Heusler TiCo2Sn (Fm-3m) by PBEsol (remark: doubtful) => density of states within about 0.2 eV of the Fermi level 0.412 states/eV per atom, spin polarisation near the Fermi level 36.35 %
wurtzite BN, (11-20) surface, 3.8 Å slab by PBE => surface energy 2.48 J/m²
Ti4MoN5 (C2/m) by PBEsol => shortest distance between two atoms 2.057 Å
Sc2O3 (R-3c, No. 167) by HSE06 => calculated band gap 5.98 eV; vs measured: Sc2O3 (cubic, Ia-3): band gap 6.0 eV
TiGe2O6 (C2, No. 5), (001) surface, 17.3 Å slab by PBEsol => calculated band gap 3.56 eV
Au4NI (I-4m2), (100) surface, 14.4 Å film by r2SCAN => surface energy 0.47 J/m²
ScAuGe (P63mc, No. 186), (11-20) surface, 8.7 Å slab by WC (remark: doubtful: it includes the strain energy of another functional's geometry) => surface energy 1.57 J/m²
ZrTiSi4 (Amm2, No. 38), (010) surface, 5.4 Å slab by revPBE => calculated band gap 0.00 eV